Calculated properties

dissociation of adsorbed Al(CH₃)₂Cl₂ into Al(CH₃)₂Cl* and Cl* on Al-terminated θ-CuAl₂(001) was studied in RPBE//rev-vdW-DF2, where its activation energy (E_a) relative to the adsorbed reactant state equals 0.14 eV. Within RPBE//rev-vdW-DF2, the bond scission of adsorbed MoOBr₂ that gives MoBr₂* and O* on molybdenum (111) is found to have an activation energy (E_a) relative to the adsorbed reactant state of 0.55 eV. the reaction SiH2F2* → SiHF2* + H* on Si-terminated MnP-type RhSi(011) (axes b < a < c) was studied in r2SCAN+rVV10//rev-vdW-DF2 (remark: the same calculation in rev-vdW-DF2 missed its lab check; the barrier may be too low, as DFT didn't follow the whole path), where its activation energy (E_a) relative to the adsorbed reactant state equals 0.03 eV and its transition-state energy referenced to the vapour-phase reactant equals -0.64 eV. Within optB88-vdW//rev-vdW-DF2, the elementary step *SiH₃Cl → *SiH₃ + *Cl on the Si/Ti-terminated (131) facet of TiSi₂ (C54 structure, a < b < c) (remark: the same calculation in rev-vdW-DF2 missed its lab check; it probably has a faster way to split) is found to have an activation energy (E_a) relative to the adsorbed reactant state of 0.19 eV and a transition-state energy referenced to the vapour-phase reactant of -1.33 eV. Within r2SCAN+rVV10//rev-vdW-DF2, the surface reaction CH₃C(O)CC(CH₃)O_ads → CH₃CCC(CH₃)O_ads + O_ads on NiAl(110), Al/Ni termination (remark: the same calculation in rev-vdW-DF2 missed its lab check) is found to have an activation energy (E_a) relative to the adsorbed reactant state of 0.66 eV. Within optB88-vdW//rev-vdW-DF2, the bond scission of adsorbed CH₃C(O)O that gives CH₂C(O)O* and H* on ruthenium (10-15) (remark: the same calculation in rev-vdW-DF2 missed its lab check) is found to have an activation energy (E_a) relative to the adsorbed reactant state of 1.09 eV. the reaction Zn(iPr-amd)(C2H5)* → Zn(C2H5)* + iPr-amd* on Co(0001) (iPr-amd: N,N'-diisopropylacetamidinate) was studied in RPBE//rev-vdW-DF2 (remark: the reactant is unbound in this method, so this means little), where its activation energy (E_a) relative to the adsorbed reactant state equals 0.43 eV. detachment of CF₃C(O)CC(CF₃)O from the Ir adatom of Ir(CF₃C(O)CC(CF₃)O)* on Ir(111), with CF₃C(O)CC(CF₃)O remaining on the surface was studied in rev-vdW-DF2 (remark: this method missed its lab check), where its activation energy (E_a) relative to the adsorbed reactant state equals 1.01 eV.